CoPt3Ni2(100) surface (C2/m, no. 12) (film 12.9 angstroms in thickness) was studied in MS1 (remark: doubtful: it includes the strain energy of another functional's geometry), where its surface energy σ equals 1.3 J/m2.